According to r2SCAN meta-GGA, MgAl6O10 [Cm] has a magnetic moment of 0.0 μB/atom.

At the r2SCAN meta-GGA level, the (10-10) surface plane of V<sub>2</sub>Ca<sub>3</sub>O<sub>8</sub> [R-3c, no. 167] (remark: perhaps lowered by a distortion) shows a surface energy of 1.0 J/m2.

According to HSE06 hybrid DFT, IrF<sub>3</sub> [Pm-3m, no. 221] has a computed band gap of 1.6 eV.

According to r2SCAN meta-GGA, He<sub>i</sub> in ZnMg<sub>2</sub>N<sub>2</sub> [I4/mmm, no. 139] has a binding energy of one added He atom of -0.24 eV, a volume that one added He atom takes up of 1.1 Å³ and a change of the cell's net moment with one He atom added of 0.00 μB.

At the r2SCAN+U level, Cr<sub>5</sub>Na<sub>4</sub>O<sub>10</sub> [C2/m, no. 12] (remark: the magnetic order is undecided) shows a largest atomic moment of 2.37 μB, a magnetisation of 0.00 T and a lead of parallel spins over the best other order of -6.8 meV per magnetic atom.

According to r2SCAN meta-GGA, ZrPaSrNaO<sub>6</sub> [R3, no. 146] has a depth of the self-trapped electron's level of 1.98 eV, an electron self-trapping energy of 1.00 eV and a self-trapping energy of an electron on a metal or metalloid of 1.00 eV.

At the r2SCAN meta-GGA level, the (10-14) surface plane of NbBa<sub>2</sub>TlO<sub>6</sub> [R-3, no. 148] shows an ionization potential of 6.0 eV.

According to r2SCAN meta-GGA, Ti4Ge2N3 [R-3m] has a shear modulus of 115 GPa and a Young's modulus of 288 GPa.